DFT results

DFT-r2SCAN predicts that alpha-LiBi has an electrical resistivity due to phonon scattering at room temperature in the direction of highest conductivity, calculated with r²SCAN of 9.84 μΩ-cm.

DFT-r2SCAN predicts that Ni5Al4Sn (P4/mmm) has an electrical resistivity due to phonon scattering at room temperature in the direction of highest conductivity, calculated with r²SCAN of 9.13 μΩ-cm, a ρ_max/ρ_min over crystal directions in r2SCAN of 1.56, a ρ_ph(77 K) from Ziman's formula with r2SCAN of 1.66 μΩ-cm, a temperature coefficient of the phonon-limited resistivity at room temperature in r2SCAN of 0.364 % per K, a Drude mean free time of electrons at room temperature from the r2SCAN functional of 12.4 fs and a Drude plasma frequency calculated with r2SCAN of 6.16 eV.

DFT-r2SCAN gives B2 ScIr (Pm-3m) an electrical resistivity due to phonon scattering at room temperature in the direction of highest conductivity, calculated with r²SCAN of 3.08 μΩ-cm.

DFT-r2SCAN gives LiHf2Re (Fm-3m, No. 225) an electrical resistivity due to phonon scattering at room temperature in the direction of highest conductivity, calculated with r²SCAN of 21.28 μΩ-cm.

DFT-r2SCAN predicts that BaMg2GeSi (I4mm, No. 107) has an electrical resistivity due to phonon scattering at room temperature in the direction of highest conductivity, calculated with r²SCAN of 66.19 μΩ-cm, a ρ_max/ρ_min over crystal directions in r2SCAN of 1.01, a ρ_ph(77 K) from Ziman's formula with r2SCAN of 10.88 μΩ-cm, a temperature coefficient of the phonon-limited resistivity at room temperature in r2SCAN of 0.362 % per K, a Drude mean free time of electrons at room temperature from the r2SCAN functional of 20.2 fs and a Drude plasma frequency calculated with r2SCAN of 1.91 eV.

DFT-r2SCAN gives Zr2CO (R-3m, No. 166) an electrical resistivity due to phonon scattering at room temperature in the direction of highest conductivity, calculated with r²SCAN of 13.00 μΩ-cm, a ρ_max/ρ_min over crystal directions in r2SCAN of 3.35, a ρ_ph(77 K) from Ziman's formula with r2SCAN of 1.43 μΩ-cm, a temperature coefficient of the phonon-limited resistivity at room temperature in r2SCAN of 0.424 % per K, a Drude mean free time of electrons at room temperature from the r2SCAN functional of 8.4 fs and a Drude plasma frequency calculated with r2SCAN of 5.85 eV.

DFT-r2SCAN predicts that Li2PdCu2 (R-3m, No. 166) has an electrical resistivity due to phonon scattering at room temperature in the direction of highest conductivity, calculated with r²SCAN of 3.52 μΩ-cm, a ρ_max/ρ_min over crystal directions in r2SCAN of 6.99, a ρ_ph(77 K) from Ziman's formula with r2SCAN of 0.79 μΩ-cm, a temperature coefficient of the phonon-limited resistivity at room temperature in r2SCAN of 0.369 % per K, a Drude mean free time of electrons at room temperature from the r2SCAN functional of 20.9 fs and a Drude plasma frequency calculated with r2SCAN of 6.89 eV.

DFT-r2SCAN gives NaTaWB6 (R3m, No. 160) an electrical resistivity due to phonon scattering at room temperature in the direction of highest conductivity, calculated with r²SCAN of 13.91 μΩ-cm, a ρ_max/ρ_min over crystal directions in r2SCAN of 1.23, a ρ_ph(77 K) from Ziman's formula with r2SCAN of 1.47 μΩ-cm, a temperature coefficient of the phonon-limited resistivity at room temperature in r2SCAN of 0.479 % per K, a Drude mean free time of electrons at room temperature from the r2SCAN functional of 34.3 fs and a Drude plasma frequency calculated with r2SCAN of 2.99 eV.

DFT-r2SCAN predicts that antiperovskite La3AlN (Pm-3m) has an electrical resistivity due to phonon scattering at room temperature in the direction of highest conductivity, calculated with r²SCAN of 40.87 μΩ-cm, a ρ_max/ρ_min over crystal directions in r2SCAN of 1, a ρ_ph(77 K) from Ziman's formula with r2SCAN of 7.16 μΩ-cm, a temperature coefficient of the phonon-limited resistivity at room temperature in r2SCAN of 0.362 % per K, a Drude mean free time of electrons at room temperature from the r2SCAN functional of 11.2 fs and a Drude plasma frequency calculated with r2SCAN of 3.27 eV.

DFT-r2SCAN gives YMgHgIn (F-43m, No. 216) an electrical resistivity due to phonon scattering at room temperature in the direction of highest conductivity, calculated with r²SCAN of 25.10 μΩ-cm, a ρ_max/ρ_min over crystal directions in r2SCAN of 1, a ρ_ph(77 K) from Ziman's formula with r2SCAN of 5.24 μΩ-cm, a temperature coefficient of the phonon-limited resistivity at room temperature in r2SCAN of 0.345 % per K, a Drude mean free time of electrons at room temperature from the r2SCAN functional of 10.8 fs and a Drude plasma frequency calculated with r2SCAN of 4.25 eV.

DFT-r2SCAN predicts that HfGeTe (P4/nmm, No. 129) has an electrical resistivity due to phonon scattering at room temperature in the direction of highest conductivity, calculated with r²SCAN of 11.26 μΩ-cm, a ρ_max/ρ_min over crystal directions in r2SCAN of 16.35, a ρ_ph(77 K) from Ziman's formula with r2SCAN of 2.35 μΩ-cm, a temperature coefficient of the phonon-limited resistivity at room temperature in r2SCAN of 0.367 % per K, a Drude mean free time of electrons at room temperature from the r2SCAN functional of 22.1 fs and a Drude plasma frequency calculated with r2SCAN of 3.68 eV.

DFT-r2SCAN gives MgNi2B2 (I4/mmm, No. 139) an electrical resistivity due to phonon scattering at room temperature in the direction of highest conductivity, calculated with r²SCAN of 12.90 μΩ-cm, a ρ_max/ρ_min over crystal directions in r2SCAN of 1.28, a ρ_ph(77 K) from Ziman's resistivity formula of 1.20 μΩ-cm, a temperature coefficient of the phonon-limited resistivity at room temperature in r2SCAN of 0.456 % per K, a Drude mean free time of electrons at room temperature from the r2SCAN functional of 10.8 fs and a Drude plasma frequency calculated with r2SCAN of 5.47 eV.

DFT-r2SCAN predicts that Sr2RhH6 (Fm-3m, No. 225) has an electrical resistivity due to phonon scattering at room temperature in the direction of highest conductivity, calculated with r²SCAN of 14.78 μΩ-cm, a ρ_max/ρ_min over crystal directions in r2SCAN of 1, a ρ_ph(77 K) from Ziman's formula with r2SCAN of 2.00 μΩ-cm, a temperature coefficient of the phonon-limited resistivity at room temperature in r2SCAN of 0.51 % per K, a Drude mean free time of electrons at room temperature from the r2SCAN functional of 41.1 fs and a Drude plasma frequency calculated with r2SCAN of 2.84 eV.

DFT-r2SCAN gives Ti2SiH (I4/mcm) an electrical resistivity due to phonon scattering at room temperature in the direction of highest conductivity, calculated with r²SCAN of 14.97 μΩ-cm.

DFT-r2SCAN predicts that lithium monoboride (P63/mmc, No. 194) has an electrical resistivity due to phonon scattering at room temperature in the direction of highest conductivity, calculated with r²SCAN of 4.52 μΩ-cm, a ρ_max/ρ_min over crystal directions in r2SCAN of 10.07, a ρ_ph(77 K) from Ziman's resistivity formula of 1.10 μΩ-cm, a temperature coefficient of the phonon-limited resistivity at room temperature in r2SCAN of 0.43 % per K, a Drude mean free time of electrons at room temperature from the r2SCAN functional of 17.8 fs and a Drude plasma frequency calculated with r2SCAN of 4.93 eV.

DFT-r2SCAN predicts that L10 NiZn has an electrical resistivity due to phonon scattering at room temperature in the direction of highest conductivity, calculated with r²SCAN of 2.55 μΩ-cm, a ρ_max/ρ_min over crystal directions in r2SCAN of 1.95, a ρ_ph(77 K) from Ziman's formula with r2SCAN of 0.59 μΩ-cm, a temperature coefficient of the phonon-limited resistivity at room temperature in r2SCAN of 0.36 % per K, an electron momentum relaxation time at room temperature (Drude model) of 31.0 fs and a Drude plasma frequency calculated with r2SCAN of 6.47 eV.

DFT-r2SCAN gives AlB2-type tantalum diboride an electrical resistivity due to phonon scattering at room temperature in the direction of highest conductivity, calculated with r²SCAN of 11.80 μΩ-cm, a ρ_max/ρ_min over crystal directions in r2SCAN of 1, a ρ_ph(77 K) from Ziman's formula with r2SCAN of 1.82 μΩ-cm, a phonon-limited TCR at room temperature of 0.41 % per K, a Drude mean free time of electrons at room temperature from the r2SCAN functional of 4.7 fs and a Drude plasma frequency calculated with r2SCAN of 9.34 eV.

DFT-r2SCAN predicts that rock-salt yttrium monoantimonide has an electrical resistivity due to phonon scattering at room temperature in the direction of highest conductivity, calculated with r²SCAN of 24.25 μΩ-cm, a ρ_max/ρ_min over crystal directions in r2SCAN of 1, a ρ_ph(77 K) from Ziman's formula with r2SCAN of 3.84 μΩ-cm, a temperature coefficient of the phonon-limited resistivity at room temperature in r2SCAN of 0.36 % per K, a Drude mean free time of electrons at room temperature from the r2SCAN functional of 45.4 fs and a Drude plasma frequency calculated with r2SCAN of 2.11 eV.

DFT-r2SCAN predicts that SrRh2Si2 (I4/mmm, No. 139) has an electrical resistivity due to phonon scattering at room temperature in the direction of highest conductivity, calculated with r²SCAN of 12.93 μΩ-cm, a ρ_max/ρ_min over crystal directions in r2SCAN of 1.46, a ρ_ph(77 K) from Ziman's formula with r2SCAN of 2.37 μΩ-cm, a temperature coefficient of the phonon-limited resistivity at room temperature in r2SCAN of 0.377 % per K, a Drude mean free time of electrons at room temperature from the r2SCAN functional of 16.4 fs and a Drude plasma frequency calculated with r2SCAN of 4.27 eV.

DFT-r2SCAN predicts that SrGeH (Cmcm, No. 63) has an electrical resistivity due to phonon scattering at room temperature in the direction of highest conductivity, calculated with r²SCAN of 23.28 μΩ-cm, a ρ_max/ρ_min over crystal directions in r2SCAN of 4.2, a ρ_ph(77 K) from Ziman's formula with r2SCAN of 9.01 μΩ-cm, a phonon-limited TCR at room temperature of 0.359 % per K, a Drude mean free time of electrons at room temperature from the r2SCAN functional of 8.1 fs and a Drude plasma frequency calculated with r2SCAN of 3.63 eV.

DFT-r2SCAN gives Li6Sb (R-3m, No. 166) an electrical resistivity due to phonon scattering at room temperature in the direction of highest conductivity, calculated with r²SCAN of 19.74 μΩ-cm, a ρ_max/ρ_min over crystal directions in r2SCAN of 2.02, a ρ_ph(77 K) from Ziman's formula with r2SCAN of 3.12 μΩ-cm, a temperature coefficient of the phonon-limited resistivity at room temperature in r2SCAN of 0.385 % per K, a Drude mean free time of electrons at room temperature from the r2SCAN functional of 14.6 fs and a Drude plasma frequency calculated with r2SCAN of 3.76 eV.

DFT-r2SCAN predicts that Li3Ca4IrN4 (Cmmm, No. 65) has an electrical resistivity due to phonon scattering at room temperature in the direction of highest conductivity, calculated with r²SCAN of 2.35 μΩ-cm, a ρ_max/ρ_min over crystal directions in r2SCAN of 835.25, a ρ_ph(77 K) from Ziman's formula with r2SCAN of 0.50 μΩ-cm, a temperature coefficient of the phonon-limited resistivity at room temperature in r2SCAN of 0.542 % per K, a Drude mean free time of electrons at room temperature from the r2SCAN functional of 71.9 fs and a Drude plasma frequency calculated with r2SCAN of 3.11 eV.

DFT-r2SCAN gives MgIr4Al3 (Im-3m, No. 229) an electrical resistivity due to phonon scattering at room temperature in the direction of highest conductivity, calculated with r²SCAN of 1.62 μΩ-cm, a ρ_max/ρ_min over crystal directions in r2SCAN of 1, a ρ_ph(77 K) from Ziman's formula with r2SCAN of 0.22 μΩ-cm, a temperature coefficient of the phonon-limited resistivity at room temperature in r2SCAN of 0.391 % per K, a Drude mean free time of electrons at room temperature from the r2SCAN functional of 82.5 fs and a Drude plasma frequency calculated with r2SCAN of 6.04 eV.

DFT-r2SCAN gives NaNiSb2 (P-3m1, No. 164) an electrical resistivity due to phonon scattering at room temperature in the direction of highest conductivity, calculated with r²SCAN of 13.61 μΩ-cm, a ρ_max/ρ_min over crystal directions in r2SCAN of 5.29, a ρ_ph(77 K) from Ziman's formula with r2SCAN of 3.64 μΩ-cm, a temperature coefficient of the phonon-limited resistivity at room temperature in r2SCAN of 0.35 % per K, a Drude mean free time of electrons at room temperature from the r2SCAN functional of 14.6 fs and a Drude plasma frequency calculated with r2SCAN of 4.23 eV.

DFT-r2SCAN predicts that yttrium palladium borocarbide (I4/mmm, No. 139) has an electrical resistivity due to phonon scattering at room temperature in the direction of highest conductivity, calculated with r²SCAN of 57.25 μΩ-cm.

DFT-r2SCAN gives LiMgPtAl (F-43m, No. 216) an electrical resistivity due to phonon scattering at room temperature in the direction of highest conductivity, calculated with r²SCAN of 6.03 μΩ-cm, a ρ_max/ρ_min over crystal directions in r2SCAN of 1, a ρ_ph(77 K) from Ziman's formula with r2SCAN of 0.87 μΩ-cm, a temperature coefficient of the phonon-limited resistivity at room temperature in r2SCAN of 0.38 % per K, a Drude mean free time of electrons at room temperature from the r2SCAN functional of 14.0 fs and a Drude plasma frequency calculated with r2SCAN of 7.62 eV.

DFT-r2SCAN predicts that RuOsSi2 (Fm-3m) has an electrical resistivity due to phonon scattering at room temperature in the direction of highest conductivity, calculated with r²SCAN of 4.23 μΩ-cm, a ρ_max/ρ_min over crystal directions in r2SCAN of 1, a ρ_ph(77 K) from Ziman's resistivity formula of 0.63 μΩ-cm, a temperature coefficient of the phonon-limited resistivity at room temperature in r2SCAN of 0.38 % per K, a Drude mean free time of electrons at room temperature from the r2SCAN functional of 29.9 fs and a Drude plasma frequency calculated with r2SCAN of 6.22 eV.

DFT-r2SCAN gives CsCl-type YRh an electrical resistivity due to phonon scattering at room temperature in the direction of highest conductivity, calculated with r²SCAN of 5.92 μΩ-cm, a ρ_max/ρ_min over crystal directions in r2SCAN of 1, a ρ_ph(77 K) from Ziman's formula with r2SCAN of 1.13 μΩ-cm, a temperature coefficient of the phonon-limited resistivity at room temperature in r2SCAN of 0.35 % per K, an electron momentum relaxation time at room temperature (Drude model) of 39.2 fs and a Drude plasma frequency calculated with r2SCAN of 4.59 eV.

DFT-r2SCAN gives SrRh2BP (I4mm, No. 107) an electrical resistivity due to phonon scattering at room temperature in the direction of highest conductivity, calculated with r²SCAN of 22.28 μΩ-cm, a ρ_max/ρ_min over crystal directions in r2SCAN of 1.31, a ρ_ph(77 K) from Ziman's formula with r2SCAN of 3.28 μΩ-cm, a phonon-limited TCR at room temperature of 0.40 % per K, a Drude mean free time of electrons at room temperature from the r2SCAN functional of 17.2 fs and a Drude plasma frequency calculated with r2SCAN of 3.28 eV.

DFT-r2SCAN predicts that Pd5Cu2In (P4/mmm, No. 123) has an electrical resistivity due to phonon scattering at room temperature in the direction of highest conductivity, calculated with r²SCAN of 6.57 μΩ-cm, a ρ_max/ρ_min over crystal directions in r2SCAN of 1.02, a ρ_ph(77 K) from Ziman's formula with r2SCAN of 1.25 μΩ-cm, a temperature coefficient of the phonon-limited resistivity at room temperature in r2SCAN of 0.351 % per K, an electron momentum relaxation time at room temperature (Drude model) of 26.9 fs and a Drude plasma frequency calculated with r2SCAN of 5.22 eV.

DFT-r2SCAN gives CsRh2As2 (I4/mmm) an electrical resistivity due to phonon scattering at room temperature in the direction of highest conductivity, calculated with r²SCAN of 16.22 μΩ-cm, a ρ_max/ρ_min over crystal directions in r2SCAN of 8.68, a ρ_ph(77 K) from Ziman's resistivity formula of 3.72 μΩ-cm, a temperature coefficient of the phonon-limited resistivity at room temperature in r2SCAN of 0.36 % per K, a Drude mean free time of electrons at room temperature from the r2SCAN functional of 19.8 fs and a Drude plasma frequency calculated with r2SCAN of 3.27 eV.

DFT-r2SCAN gives ThIr3 (Pm-3m, No. 221) an electrical resistivity due to phonon scattering at room temperature in the direction of highest conductivity, calculated with r²SCAN of 8.51 μΩ-cm, a ρ_max/ρ_min over crystal directions in r2SCAN of 1, a ρ_ph(77 K) from Ziman's formula with r2SCAN of 1.62 μΩ-cm, a temperature coefficient of the phonon-limited resistivity at room temperature in r2SCAN of 0.35 % per K, a Drude mean free time of electrons at room temperature from the r2SCAN functional of 12.9 fs and a Drude plasma frequency calculated with r2SCAN of 6.67 eV.